Calculations on NiGa2O4 (space group Imma) with r²SCAN+U yield a mean Ni on-site force constant of 254 N/m, a mean Ga on-site force constant of 301 N/m and a mean O on-site force constant of 239 N/m.

With r2SCAN, we obtain for cubic Hf3N4 (space group I-43d) a mean Hf on-site force constant of 307 N/m and a mean N on-site force constant of 234 N/m.

Calculations on monoclinic VZnO₃F (space group P2₁/m, #11) with r2SCAN yield a mean Zn on-site force constant of 128 N/m, a mean V on-site force constant of 618 N/m, a mean O on-site force constant of 252 N/m and a mean F on-site force constant of 107 N/m.

With r²SCAN+U, we obtain for monoclinic PbCo₂H₃P₃O₉ (space group Cm, #8) a mean Pb on-site force constant of 78 N/m, a mean Co on-site force constant of 168 N/m, a mean H on-site force constant of 162 N/m, a mean P on-site force constant of 956 N/m and a mean O on-site force constant of 322 N/m.